Simulation summary

DD-PBE0 gives interstitial hydrogen in amorphous indium germanium oxide (In:Ge = 5:1) (averaged over sites) (remark: a learned potential made the glass; not checked against measurements) an E<sub>c</sub> − E(+1/-1) (q = -1: hydride only) of -0.97 eV.